Q: What does r²SCAN give for strontium-doped tetragonal Hf₀.₅Zr₀.₅O₂ (space group P42/nmc) with Sr on 3.12% of its cation sites and compensating vacancies on 1.56% of its O sites (clamped to the polar phase's (001) plane at -3% biaxial strain, in its own lowest orientation, one quasi-random Zr16Hf15SrO63 cell) (remark: not checked against measurements; the tetragonal cell has distorted in this method)?
A: The largest of the three pseudocubic cell lengths is 5.287 Å.